DFT results

When CH2NH2(a) → CH2(a) + NH2(a) at the Al-terminated Ni2Al3(10-11) surface is calculated with rev-vdW-DF2, the carbon-nitrogen distance in the activated complex (bond being broken) is 2.48 angstrom, the imaginary frequency of the transition state (magnitude, rigid slab) is 294 cm^-1, the q_Bader(ads) at the TS is -1.34 e and the ZPVE correction to the forward barrier height is -0.19 eV.